DFT results

Crystal; System; Theory; Remark; Packing density with the lowest energy per molecule (out of 2.53 and 3.79) [molecules/nm²]
bare m-HfO2(001) surface; ordered monolayer of the thiol C12H26S (R-SH → RS* + H*, R = dodecyl, H* on a surface anion); rev-vdW-DF2; "this kind of calculation missed its lab check; at one density or more, includes a rearrangement of the surface"; 3.79